| compound | method | remark | Em(Co_Cu–V_Cu) along [1-10] [eV] | Em(Co_Cu–V_Cu) along [33-2] [eV] | migration activation energy Em of interstitial(cy) Co parallel to [1-10] [eV] | migration activation energy Em of interstitial(cy) Co parallel to [33-2] [eV] |
|---|---|---|---|---|---|---|
| Co diffusion along the Σ11 symmetric tilt grain boundary of fcc Cu with boundary plane (113) and tilt axis [1-10] | PBEsol | the same calculation in r2SCAN missed its lab check | 0.53 | 0.90 | 0.71 | 0.77 |